1. SnPb5SiC (I-4): r²SCAN+SOC (remark: doubtful: it includes the strain energy of another functional's geometry) mixing energy relative to SnPb5Si2 and SnPb5C2 in the I-4 structure 8.884 meV per atom